Computed values

rosiaite-type PbSb₂O₆(11-20), film thickness 10.8 Å; DFT (PBE); average nearest-neighbour interatomic distance: 2.036 Å; film thickness measured between the outermost atomic centers: 10.37 Å; smallest interatomic separation: 1.894 Å